First-principles data

third transition state in the aqueous cleavage of the Si-N bond of SiH3-NHSiH3 (a cluster model of hydrogen-rich nitride or polysilazane) by water, 3 further explicit waters, in pure water, associative path; at this point: Si-N breaks and Si-O breaks
functional: ωB97M-V/SMD//B3LYP-D4
remark: a structure keeps a stray imaginary mode
Si-N Wiberg bond order (bond to the leaving group): 0.53
intrinsic atomic orbital charge on the central Si: 1.00 e
intrinsic atomic orbital charge on the leaving N: -0.94 e

the fourth transition state in the aqueous cleavage of the Si-N bond of Si(NHSiH3)(NH2)2-NHSiH3 (a cluster model of silicon nitride) by acid hydrolysis with H3O⁺, 3 further explicit waters, etchant at 1 mol/L, associative path; at this point: H transfer
functional: ωB97M-V/SMD//B3LYP-D4
Si-N Wiberg bond order (bond to the leaving group): 0.62
intrinsic atomic orbital charge on the central Si: 1.72 e
intrinsic atomic orbital charge on the leaving N: -1.08 e

third transition state of NH₂O⁻ attack on the silicon nitride model cluster Si(NH₂)₂F-NHSiH₃ in aqueous solution (Si–N cleavage pathway), 3 further explicit waters, etchant at 1 mol/L, associative path; at this point: Si-O forms
functional: ωB97M-V/SMD//B3LYP-D4
Si-N Wiberg bond order (bond to the leaving group): 0.68
intrinsic atomic orbital charge on the central Si: 1.78 e
intrinsic atomic orbital charge on the leaving N: -1.20 e
Si-O Wiberg bond order (forming bond): 0.13

the first intermediate in the aqueous cleavage of the Si-N bond of Si(NH2)2(OH)-N(SiH3)2 (a cluster model of silicon nitride) by HF, 3 further explicit waters, etchant at 1 mol/L, associative path; at this point: adduct
functional: ωB97M-V/SMD//B3LYP-D4
Si-N Wiberg bond order (bond to the leaving group): 0.66
intrinsic atomic orbital charge on the central Si: 1.81 e
intrinsic atomic orbital charge on the leaving N: -1.34 e
Si-F Wiberg bond order (new bond): 0.50

third transition state in the aqueous cleavage of the Si-N bond of SiF3-NHSiH3 (a cluster model of silicon nitride) by water (helped by NH4⁺), 3 further explicit waters, etchant at 1 mol/L, associative path; at this point: H transfer
functional: ωB97M-V/SMD//B3LYP-D4
Si-N Wiberg bond order (bond to the leaving group): 0.62
intrinsic atomic orbital charge on the central Si: 1.98 e
intrinsic atomic orbital charge on the leaving N: -1.08 e

second intermediate formed during Si–N scission of the Si3N4 model cluster SiF₃-NHSiH₃ by HF₂⁻ in water, 3 further explicit waters, etchant at 1 mol/L, associative path; at this point: adduct
functional: ωB97M-V/SMD//B3LYP-D4
Si-N Wiberg bond order (bond to the leaving group): 0.58
intrinsic atomic orbital charge on the central Si: 2.04 e
intrinsic atomic orbital charge on the leaving N: -1.01 e

fourth intermediate in the aqueous cleavage of the Si-N bond of Si(NH2)3-NH2 (a cluster model of silicon nitride) by H3PO4, 3 further explicit waters, etchant at 1 mol/L, associative path; at this point: adduct
functional: ωB97M-V/SMD//B3LYP-D4
Si-N Wiberg bond order (bond to the leaving group): 0.47
intrinsic atomic orbital charge on the central Si: 1.72 e
intrinsic atomic orbital charge on the leaving N: -0.76 e

second transition state in the aqueous cleavage of the Si-N bond of Si(CH3)3-NHSiH3 (a cluster model of SiCN) by acid hydrolysis with H3O⁺, 3 further explicit waters, etchant at 1 mol/L, associative path; at this point: Si-N breaks
functional: ωB97M-V/SMD//B3LYP-D4
Si-N Wiberg bond order (bond to the leaving group): 0.16
intrinsic atomic orbital charge on the central Si: 1.51 e
intrinsic atomic orbital charge on the leaving N: -0.98 e

second transition state (TS2) for breaking the Si-N bond of the Si3N4 model cluster SiF₃-NHSiH₃ with H₂PO₄⁻(aq), 3 further explicit waters, etchant at 1 mol/L, associative path; at this point: 2 H transfers
functional: ωB97M-V/SMD//B3LYP-D4
Si-N Wiberg bond order (bond to the leaving group): 0.63
intrinsic atomic orbital charge on the central Si: 1.98 e
intrinsic atomic orbital charge on the leaving N: -1.08 e

the third intermediate in the aqueous cleavage of the Si-N bond of SiF3-N(SiH3)2 (a cluster model of silicon nitride) by water (helped by ethylenediamine), 3 further explicit waters, etchant at 1 mol/L, associative path; at this point: adduct
functional: ωB97M-V/SMD//B3LYP-D4
Si-N Wiberg bond order (bond to the leaving group): 0.55
intrinsic atomic orbital charge on the central Si: 1.88 e
intrinsic atomic orbital charge on the leaving N: -1.33 e

second intermediate formed during Si–N scission of the Si3N4 model cluster Si(NH₂)F₂-N(SiH₃)₂ by HF₂⁻ in water, 3 further explicit waters, etchant at 1 mol/L, associative path; at this point: adduct
functional: ωB97M-V/SMD//B3LYP-D4
Si-N Wiberg bond order (bond to the leaving group): 0.77
intrinsic atomic orbital charge on the central Si: 1.95 e
intrinsic atomic orbital charge on the leaving N: -1.32 e

first intermediate in the aqueous cleavage of the Si-N bond of Si(NH2)2-NH in the ring Si(NH2)2NH(SiH2NH)2 (a cluster model of silicon nitride) by H3PO4, 3 further explicit waters, etchant at 1 mol/L, associative path; at this point: adduct
functional: ωB97M-V/SMD//B3LYP-D4
Si-N Wiberg bond order (bond to the leaving group): 0.67
intrinsic atomic orbital charge on the central Si: 1.71 e
intrinsic atomic orbital charge on the leaving N: -1.16 e
Si-O Wiberg bond order (new bond): 0.48

the third transition state in the aqueous cleavage of the Si-N bond of Si(OH)3-N(SiH3)2 (a cluster model of silicon nitride) by NH2OH (by its O), 3 further explicit waters, etchant at 1 mol/L, associative path; at this point: Si-N breaks
functional: ωB97M-V/SMD//B3LYP-D4
Si-N Wiberg bond order (bond to the leaving group): 0.23
intrinsic atomic orbital charge on the central Si: 1.87 e
intrinsic atomic orbital charge on the leaving N: -1.13 e

the third transition state in the aqueous cleavage of the Si-N bond of Si(CH3)(NH2)2-NHSiH3 (a cluster model of SiCN) by HF2⁻, 3 further explicit waters, etchant at 1 mol/L, associative path; at this point: H transfer
functional: ωB97M-V/SMD//B3LYP-D4
Si-N Wiberg bond order (bond to the leaving group): 0.37
intrinsic atomic orbital charge on the central Si: 1.72 e
intrinsic atomic orbital charge on the leaving N: -0.98 e

the first intermediate in the aqueous cleavage of the Si-N bond of SiH(NH2)2-NHSiH3 (a cluster model of hydrogen-rich nitride or polysilazane) by acid hydrolysis with H3O⁺, 3 further explicit waters, etchant at 1 mol/L, associative path; at this point: adduct
functional: ωB97M-V/SMD//B3LYP-D4
Si-N Wiberg bond order (bond to the leaving group): 0.78
intrinsic atomic orbital charge on the central Si: 1.50 e
intrinsic atomic orbital charge on the leaving N: -1.19 e
Si-O Wiberg bond order (new bond): 0.41

first transition state in the aqueous cleavage of the Si-N bond of Si(NH2)3-N(SiH3)2 (a cluster model of silicon nitride) by HF with HCl, 3 further explicit waters, etchant at 1 mol/L, its parts already together, associative path; at this point: Si-O forms
functional: ωB97M-V/SMD//B3LYP-D4
Si-N Wiberg bond order (bond to the leaving group): 0.83
intrinsic atomic orbital charge on the central Si: 1.75 e
intrinsic atomic orbital charge on the leaving N: -1.32 e
Si-O Wiberg bond order (forming bond): 0.10

the sixth transition state in the aqueous cleavage of the Si-N bond of SiH(NH2)2-NHSiH3 (a cluster model of hydrogen-rich nitride or polysilazane) by water (helped by H3PO4), 3 further explicit waters, etchant at 1 mol/L, associative path; at this point: H transfer
functional: ωB97M-V/SMD//B3LYP-D4
Si-N Wiberg bond order (bond to the leaving group): 0.63
intrinsic atomic orbital charge on the central Si: 1.53 e
intrinsic atomic orbital charge on the leaving N: -1.04 e

fourth intermediate in the aqueous cleavage of the Si-N bond of Si(NH2)3-N(SiH3)2 (a cluster model of silicon nitride) by water (helped by HF), 3 further explicit waters, etchant at 1 mol/L, associative path; at this point: adduct
functional: ωB97M-V/SMD//B3LYP-D4
Si-N Wiberg bond order (bond to the leaving group): 0.60
intrinsic atomic orbital charge on the central Si: 1.70 e
intrinsic atomic orbital charge on the leaving N: -1.32 e

second transition state for Si–N bond cleavage in Si(OH)₃-NHCH₃ (SiCN cluster model) by HF in aqueous solution, 3 further explicit waters, etchant at 1 mol/L, associative path; at this point: Si-N breaks
functional: ωB97M-V/SMD//B3LYP-D4
Si-N Wiberg bond order (bond to the leaving group): 0.10
intrinsic atomic orbital charge on the central Si: 1.97 e
intrinsic atomic orbital charge on the leaving N: -0.68 e

third transition state of OH⁻ attack on the silicon nitride model cluster Si(NH₂)₃-NH₂ in aqueous solution (Si–N cleavage pathway), 3 further explicit waters, etchant at 1 mol/L, associative path; at this point: Si-N breaks and H transfer
functional: ωB97M-V/SMD//B3LYP-D4
Si-N Wiberg bond order (bond to the leaving group): 0.22
intrinsic atomic orbital charge on the central Si: 1.74 e
intrinsic atomic orbital charge on the leaving N: -0.80 e

third transition state of H₃PO₄-aided water attack on the silicon nitride model cluster Si(NH₂)(OH)₂-N(SiH₃)₂ in aqueous solution (Si–N cleavage pathway), 3 further explicit waters, etchant at 1 mol/L, associative path; at this point: H transfer
functional: ωB97M-V/SMD//B3LYP-D4
Si-N Wiberg bond order (bond to the leaving group): 0.54
intrinsic atomic orbital charge on the central Si: 1.81 e
intrinsic atomic orbital charge on the leaving N: -1.24 e

the first intermediate in the aqueous cleavage of the Si-N bond of Si(NH2)3-NHSiH3 (a cluster model of silicon nitride) by water (helped by ethylenediamine), 3 further explicit waters, etchant at 1 mol/L, associative path; at this point: adduct
functional: ωB97M-V/SMD//B3LYP-D4
Si-N Wiberg bond order (bond to the leaving group): 0.74
intrinsic atomic orbital charge on the central Si: 1.69 e
intrinsic atomic orbital charge on the leaving N: -1.17 e
Si-O Wiberg bond order (new bond): 0.32

third transition state in the aqueous cleavage of the Si-N bond of Si(NH2)2-NH in the ring Si(NH2)2NH(SiH2NH)2 (a cluster model of silicon nitride) by F⁻, 3 further explicit waters, etchant at 1 mol/L, associative path; at this point: Si-N breaks
functional: ωB97M-V/SMD//B3LYP-D4
Si-N Wiberg bond order (bond to the leaving group): 0.29
intrinsic atomic orbital charge on the central Si: 1.77 e
intrinsic atomic orbital charge on the leaving N: -0.98 e

the second intermediate in the aqueous cleavage of the Si-N bond of Si(NH2)2F-N(SiH3)2 (a cluster model of silicon nitride) by acid hydrolysis with H3O⁺, 3 further explicit waters, etchant at 1 mol/L, associative path; at this point: adduct
functional: ωB97M-V/SMD//B3LYP-D4
Si-N Wiberg bond order (bond to the leaving group): 0.71
intrinsic atomic orbital charge on the central Si: 1.81 e
intrinsic atomic orbital charge on the leaving N: -1.33 e
Si-O Wiberg bond order (new bond): 0.68